DFT results

When a Zn atom (bonded to 5 O; to 4 O without the defect; 3.89 Å from the defect) at interstitial H (charge -1; as a hydroxyl; nearest metals Zn at 2.4 Å, Zn at 2.5 Å, In at 2.5 Å, In at 2.9 Å and In at 3.3 Å) in non-crystalline In–Ga–Zn oxide with [In]:[Ga]:[Zn] = 5:1:3 is calculated with r2SCAN (remark: not checked against measurements; a learned potential made the glass; it may ionize in a larger cell; metals trap two of the electrons, and in HSE06 such forms are almost never as stable as charge +1; includes a lasting rearrangement of the glass; without the cell's charged background, about 0.2 eV higher per unit of positive charge; with the core hole its sign may differ), the Zn 1s XPS binding energy shift (initial-state approximation) referenced to the mean of all Zn sites in the defect-free film is 0.06 eV and the defect-induced initial-state shift in the Zn 1s binding energy of the same atom is -0.17 eV.
We ran rev-vdW-DF2 on the elementary step *HF → *F + *H on the Si-terminated (110) surface of Mo3Si and found that its length of the breaking F-H bond in the transition state is 1.30 Å, its absolute value of the transition-state imaginary frequency, frozen slab is 932 1/cm, its net QTAIM charge on the adsorbate in the transition state is -0.60 e and its E_ZPE(TS) − E_ZPE(IS) is -0.14 eV.
We ran r2SCAN on an In atom (bonded to 5 O; 3.60 Å from the defect) at an O vacancy holding two H (charge 0; as two H on metals; the missing O was bonded to 2 In, 1 Ga and 1 Zn; nearest metals Ga at 2.1 Å, In at 2.2 Å, Zn at 2.3 Å, In at 2.5 Å and Zn at 3.2 Å) in amorphous InGaZnO4 (remark: not checked against measurements; a learned potential made the glass; with the core hole its sign may differ) and found that its In 1s XPS binding energy shift (initial-state approximation) referenced to the mean of all In sites in the defect-free film is 0.51 eV and its defect-induced initial-state shift in the In 1s binding energy of the same atom is -0.07 eV.
When the Mn_Cu defect 4.1 Å below the Cu(111) surface is calculated with r²SCAN+rVV10 on rescaled rev-vdW-DF2 geometries (remark: the same calculation in rev-vdW-DF2 missed its lab check on pure metals), the formation energy of substitutional Mn with respect to an isolated Mn atom and elemental solid Cu is -3.36 eV.
When the transition state of the gas-phase reaction Al(CH3CH(CH3)O)(CH3)2 + Si(OH)(OSiH3)3 → Al(CH3CH(CH3)O)(CH3)(OH) + Si(CH3)(OSiH3)3 (singlet path; second reactant: a molecular model of a lone silanol; surface modeled: silica) is calculated with ωB97X-D3(BJ), the imaginary-mode wavenumber (magnitude) is 76 1/cm and the total Hirshfeld charge of the reactant 1 fragment is 0.20 e.
When the loss of O⁻ from Ta(O)H on gas-phase electron attachment to leave neutral TaH is calculated with PBE0-D3(BJ)//ωB97X-D3(BJ) (remark: not checked against measurements; includes a large, rough spin-orbit shift; a ground state's spin is unsure), the 0 K thermochemical limit for the reaction is 6.74 eV.
When cyclo[C(CH2CH2)CH(O)CHCHCHCH] adsorbed on Ru(10-11) is calculated with rev-vdW-DF2 (remark: this method missed its lab check), the ΔEf (vs. CH4(g), H2O(g), H2(g)) is 5.55 eV.
We ran a collision-limit estimate on CCSD(T)//PBE0-D3(BJ) on the gas-phase reaction SnMe3(SH) → SnMe3 + SH (remark: not checked against measurements) and found that its upper limit of log10 k∞ (k∞ in s⁻¹) at 200 °C is -18.5, its upper limit of log10 k∞ (k∞ in s⁻¹) at 300 °C is -12.2 and its upper limit of log10 k∞ (k∞ in s⁻¹) at 400 °C is -7.9.
When a H-for-O substitution in monoclinic gallium oxide (4i site, CN = 3 (Ga), mean d = 1.87 Å) is calculated with r²SCAN with HSE06 band edges (remark: a charge may not be stable; a further charge may be stable; this method missed its lab check), the maximum stable charge state is 1 e and the lowest stable charge state is -1 e.
When an In atom (with a share of the trapped electrons; neighbours O at 2.12, 2.24, 2.31, 2.33 and 2.33 Å; nearest metal Zn at 2.84 Å; 2.01 Å from the defect) at an O vacancy (charge 0; the missing O was bonded to 3 In and 1 Zn; nearest metals In at 2.0 Å, In at 2.0 Å, In at 2.7 Å, Zn at 2.7 Å and Zn at 2.9 Å) in In-Zn-O in the amorphous phase (In:Zn at. ratio 1:3) is calculated with r2SCAN (remark: not checked against measurements; a learned potential made the glass; it may ionize in a larger cell; with the core hole its sign may differ), the In 1s XPS binding energy shift (initial-state approximation) referenced to the mean of all In sites in the defect-free film is 0.28 eV and the defect-induced initial-state shift in the In 1s binding energy of the same atom is 0.40 eV.
We ran PBEsol on HSE06 geometries on a B-for-Si substitution neighboring a Mg-for-Si substitution in alpha-quartz silica (charge 0, spin 1/2, about C1 symmetry, nucleus: O with 1 O at 1.33 Å and 1 Si at 1.72 Å, 1.33 Å from the atom with the most spin) and found that its ¹⁷O Fermi contact term is -12.8 MHz, its uniaxial hyperfine constant b of the oxygen-17 nucleus (A∥ = a + 2b) is -60.9 MHz, its eQV_zz/h at the ¹⁷O nucleus is -12.8 MHz and its spin-up minus spin-down electron count in the atom's Voronoi cell is 0.348 electrons.
When an O atom (bonded to 3 Ga; 2.84 Å from the defect) at an O vacancy holding one H (charge +1; as H on metal; the missing O was bonded to 1 Ga and 3 Zn; nearest metals Ga at 1.7 Å, Zn at 2.1 Å, Zn at 2.1 Å, Zn at 2.3 Å and Ga at 3.0 Å) in non-crystalline In–Ga–Zn oxide with [In]:[Ga]:[Zn] = 1:3:2 is calculated with LAK on r²SCAN geometries (remark: such values missed their lab check; a learned potential made the glass), the ¹⁷O NMR quadrupolar coupling parameter C_Q is 4.54 MHz.
When a C atom (bonded to 3 H and N; one of 8 alike) of intact adsorbed Hf(NMe2)4 on bare Al(111) (coverage 0.91 per nm²) is calculated with PBEsol ΔSCF on r²SCAN+rVV10 geometries (remark: its lab check passed, but had no case like this; the hole is probably overscreened in this small cell), the C 1s core-level binding energy relative to EF (calibrated against one experimental peak) is 285.75 eV.
When the transition state of the gas-phase ligand exchange In(CH3)3 + SiH2Cl2 → InH(CH3)2 + SiHCl2CH3 (singlet path) is calculated with ωB97X-D3(BJ), the Si-C distance (forming bond) is 1.98 Å and the Si–C Mayer bond order (forming bond) is 0.92.
We ran rev-vdW-DF2 on the reaction Ru(CO)5* → Ru(CO)4* + CO* on Al-terminated RuAl(100) (remark: this method puts whole depositions too far uphill) and found that its reaction energy for separately adsorbed reactants and products is -0.32 eV.
When an O atom (bonded to 3 In and 1 Zn at 2.10 to 2.49 Å) in non-crystalline In–Ga–Zn oxide with [In]:[Ga]:[Zn] = 3:1:2 (sample 3, generated by quenching, no defect introduced) is calculated with HSE06 on r²SCAN geometries (remark: such values missed their lab check; a learned potential made the glass), the ¹⁷O NMR quadrupolar coupling parameter C_Q is 4.00 MHz.